Simulation summary

At the r2SCAN+rVV10 level, monoclinic (H$_{3}$O)Cl·H$_{2}$O (space group P2$_{1}$/c) shows a mean Bader basin volume V$_{Bader}$ of O of 17.8 Å^3, a mean Bader basin volume V$_{Bader}$ of H of 1.7 Å^3 and a mean Bader basin volume V$_{Bader}$ of Cl of 31.4 Å^3.
At the r²SCAN level, triclinic Au$_{7}$Ag$_{4}$Ge (space group P-1) shows a mean Bader basin volume V$_{Bader}$ of Ag of 16.1 Å^3, a mean Bader basin volume V$_{Bader}$ of Au of 19.6 Å^3 and a mean Bader basin volume V$_{Bader}$ of Ge of 15.0 Å^3.
According to r²SCAN, tetragonal Sn$_{3}$GaNi$_{12}$ (space group P4/mmm) has a mean Bader basin volume V$_{Bader}$ of Ni of 11.7 Å^3, a mean Bader basin volume V$_{Bader}$ of Ga of 11.1 Å^3 and a mean Bader basin volume V$_{Bader}$ of Sn of 14.7 Å^3.
At the r²SCAN level, hexagonal Ga$_{6}$HfSc$_{2}$ (space group P6/mmm) shows a mean Bader basin volume V$_{Bader}$ of Sc of 11.9 Å^3, a mean Bader basin volume V$_{Bader}$ of Hf of 15.8 Å^3 and a mean Bader basin volume V$_{Bader}$ of Ga of 19.3 Å^3.